Calculated properties

* Hg$_{3}$Be$_{4}$S$_{3}$Te$_{4}$ [R3m]: DFT-r2SCAN average volume per atom 24.0 Å³/atom